{"formula": "InSe(0001) [P63/mmc] on a cubic SnTe(111) substrate", "xc": "r²SCAN+rVV10 with HSE06 band edges", "valence band step from SnTe to InSe [eV]": -1.60, "conduction band step from SnTe to InSe [eV]": -0.738}
{"formula": "rock salt-type ZrC(001)/Sb(0001) interface", "xc": "r²SCAN+rVV10", "interfacial work of separation [J m⁻²]": 0.710, "metal–substrate work of adhesion W_a (not exceeding 2σ_metal) [J m⁻²]": 0.601, "wetting angle θ [deg]": 0, "interface spacing [Å]": 2.71}
{"formula": "α-FeSi2 on Ge(110)", "xc": "r²SCAN with HSE06 band edges", "electron barrier height [eV]": 0.582, "hole barrier height [eV]": 0.0708}
{"formula": "orthorhombic Co2Si(100)/orthorhombic OsAs2(010) interface", "xc": "r²SCAN+rVV10 with HSE06 band edges", "remark": "this method failed a lab check: a barrier's change between two metals on one substrate", "electron barrier height [eV]": 0.157, "hole barrier height [eV]": 1.10}
{"formula": "F-43m BAs(110) on Pmn21 Ag3PS4(100), fit 2", "xc": "r²SCAN+rVV10", "interfacial work of separation [J m⁻²]": 0.673, "smallest cross-interface atomic separation [Å]": 1.95, "dipole potential step across the interface [eV]": 0.260}
{"formula": "hexagonal NbSe2(0001)/orthorhombic Rb2ZnCl4(001) junction", "xc": "r²SCAN+rVV10", "smallest cross-interface atomic separation [Å]": 3.37, "dipole potential step across the interface [eV]": 0.239}
{"formula": "orthorhombic PtGeSe(100) on a cubic Si(100) substrate, coincidence cell 2", "xc": "r²SCAN+rVV10 with HSE06 band edges", "valence band step from Si to PtGeSe [eV]": -0.351, "conduction band step from Si to PtGeSe [eV]": -0.569}
{"formula": "α-B6O(0001) on a trigonal SrMg2Sb2(0001) substrate", "xc": "r²SCAN+rVV10 with HSE06 band edges", "valence band step from SrMg2Sb2 to B6O [eV]": -1.99, "conduction band step from SrMg2Sb2 to B6O [eV]": -0.480}
{"formula": "α-Mg3Sb2(0001) on an orthorhombic CoAsS(010) substrate", "xc": "r²SCAN+rVV10 with HSE06 band edges", "valence band step from CoAsS to Mg3Sb2 [eV]": 0.760, "conduction band step from CoAsS to Mg3Sb2 [eV]": -0.506}
{"formula": "hcp Tl(10-10)/orthorhombic Bi2SiO5(100) interface", "xc": "r²SCAN+rVV10 with HSE06 band edges", "remark": "this method failed a lab check: a barrier's change between two metals on one substrate", "electron barrier height [eV]": 0.912, "hole barrier height [eV]": 2.83}
{"formula": "Si0.375Ge0.53125Sn0.09375/Si0.625Ge0.28125Sn0.09375 heterostructure on Si(001)", "xc": "HSE06 + SOC", "conduction band step from Si0.375Ge0.53125Sn0.09375 to Si0.625Ge0.28125Sn0.09375 [eV]": -0.0958, "valence band step from Si0.625Ge0.28125Sn0.09375 to Si0.375Ge0.53125Sn0.09375 [eV]": 0.309, "calculated band gap of Si0.375Ge0.53125Sn0.09375 [eV]": 0.375, "calculated band gap of Si0.625Ge0.28125Sn0.09375 [eV]": 0.588}
{"formula": "monoclinic BaBiO3(111) on an orthorhombic NaAlF4(010) substrate", "xc": "r²SCAN+rVV10 with HSE06 band edges", "valence band step from NaAlF4 to BaBiO3 [eV]": 5.26, "conduction band step from NaAlF4 to BaBiO3 [eV]": -3.45}
{"formula": "monolayer SnSe on Ti(10-11)", "xc": "r²SCAN+rVV10 with HSE06 band edges", "remark": "the sheet didn't stay whole; this method failed a lab check: a barrier's change between two contacts, against spectra", "electron barrier height [eV]": 0.561, "hole barrier height [eV]": 0.984}
{"formula": "cubic SnTe(111) on a rhombohedral ZnTiO3(0001) substrate", "xc": "r²SCAN+rVV10 with HSE06 band edges", "valence band step from ZnTiO3 to SnTe [eV]": 3.88, "conduction band step from ZnTiO3 to SnTe [eV]": -0.627}
{"formula": "SnTi3O8", "sg": "Cmmm, No. 65", "case": "(100) surface plane", "xc": "r²SCAN", "valence band maximum below the vacuum level [eV]": 7.67}
{"formula": "cubic TiPtSn(100)/tetragonal CdSiAs2(101) junction", "xc": "r²SCAN+rVV10", "interfacial work of separation [J m⁻²]": 1.32, "smallest cross-interface atomic separation [Å]": 2.41, "dipole potential step across the interface [eV]": -0.278}